Calculated properties

Within DD-PBE0 on HSE06 geometries, Mo_i in monoclinic hafnia (charge +2, spin 1, about Ci symmetry) (remark: the ground state is unsure) is found to have a combined contribution of all hafnium atoms to the net spin magnetisation of 0.03 electrons, a combined contribution of all molybdenum atoms to the net spin magnetisation of 1.55 electrons and a combined contribution of all oxygen atoms to the net spin magnetisation of 0.42 electrons.